The reaction HfCp(NMe2)3 → C11H22HfN3* + H* (by C-H scission; HfCp(NMe2)3 = (cyclopentadienyl)tris(dimethylamido)hafnium) at a full inhibitor layer of benzenethiol (bound by PhSH → C6H5* + S* + ½ H2; 2.0 per nm²) on W(110) (clean surface) (1.48 nm² of surface per supercell) was studied in optB88-vdW//r²SCAN+rVV10 (remark: not checked against measurements; a product has no bond to the surface, and might desorb), where its reaction energy (from the separated reactants to the adsorbed products) equals -0.64 eV.